Co2NiAl4 (space group R3m) was studied in HSE06 hybrid DFT, where its theoretical E<sub>g</sub> equals 0.0 eV.
In<sub>2</sub>Te (space group Cmcm) was studied in DFT (PBEsol), where its density of states within about 0.4 eV of the Fermi energy equals 0.347 states/eV per atom.